Within r²SCAN+rVV10, a Hf atom (bonded to 4 N) of intact adsorbed Hf(NEtMe)4 on pristine molybdenum (110) substrate (coverage 0.65 per nm²) is found to have a minimum bond distance r_min(Hf–N) of 2.08 Å, a longest Hf–N bond length of 2.19 Å and a height h above the top non-H atom of the adsorbate-free slab of 2.7 Å.